Simulation summary

| Formula | Symmetry | Functional | Result |
|---|---|---|---|
| RbSb(PO₄)₂ | P-3, trigonal | r²SCAN shifted to the HSE06 gap | refractive index at 589 nm (E ⊥ c) 1.61; refractive index along the c axis at 589 nm 1.66 |
| C4H8AgNO2S | P212121 | r²SCAN+rVV10 shifted to the HSE06 gap | RI at 589 nm (along a) 1.82; refractive index at 589 nm for light polarized along b 1.80; refractive index along the c axis at 589 nm 1.77 |
| Ca₄NBr₅ | C2/m, monoclinic | r²SCAN+rVV10 shifted to the HSE06 gap | index of refraction at 589 nm for light polarized perpendicular to the ab-plane 1.96; RI at 589 nm (along a) 1.97; refractive index at 589 nm for light polarized along b 1.97 |
| Ag₂Pd(NO₂)₄ | P2₁/c, monoclinic | r²SCAN shifted to the HSE06 gap | principal refractive index at 589 nm (axis nearly normal to the ab plane) 1.95; 589 nm refractive index along an indicatrix axis inclined at 10° to a 2.13; refractive index at 589 nm for light polarized along b 2.18 |
| LaAgTe2 | P2/m | r²SCAN+rVV10 shifted to the HSE06 gap | 589 nm refractive index along an indicatrix axis inclined at 31° to a 3.50; refractive index at 589 nm at 29° to the c axis 3.68; refractive index at 589 nm for light polarized along b 3.69 |
| SrHgPaCl₆ | P-31c, trigonal | r²SCAN+rVV10 shifted to the HSE06 gap | refractive index at 589 nm (E ⊥ c) 1.72; refractive index along the c axis at 589 nm 1.71 |
| BaV₃(BO₃)₄ | P1, triclinic | r²SCAN+U shifted to the HSE06 gap | refractive index at 589 nm at 41° to the c axis 1.26; 589 nm refractive index along an indicatrix axis inclined at 37° to a 1.51; refractive index at 589 nm at 51° to the c axis 1.89 |
| SrHgBe2F8 | C2/m | r²SCAN shifted to the HSE06 gap | refractive index at 589 nm for light polarized along b 1.46; 589 nm refractive index along an indicatrix axis inclined at 24° to a 1.47; refractive index at 589 nm at 27° to the c axis 1.49 |
| Cs₃ReF₈ | P6₃mc, hexagonal | r²SCAN shifted to the HSE06 gap | refractive index at 589 nm (E ⊥ c) 1.56; refractive index along the c axis at 589 nm 1.57 |
| Sr₂SnI₆ | C2/m, monoclinic | r²SCAN+rVV10 shifted to the HSE06 gap | refractive index at 589 nm at 34° to the c axis 2.20; 589 nm refractive index along an indicatrix axis inclined at 42° to a 2.23; refractive index at 589 nm for light polarized along b 2.26 |
| C2H9Ag2N2S3Sb | Pc | r²SCAN+rVV10 shifted to the HSE06 gap | refractive index at 589 nm for light polarized along b 2.33; refractive index at 589 nm at 15° to the c axis 2.39; 589 nm refractive index along an indicatrix axis inclined at 45° to a 2.45 |
| KNaRe₂O₈ | C2/m, monoclinic | r²SCAN shifted to the HSE06 gap | principal refractive index at 589 nm (axis nearly normal to the ab plane) 1.84; refractive index at 589 nm for light polarized along b 1.85; 589 nm refractive index along an indicatrix axis inclined at 9° to a 1.88 |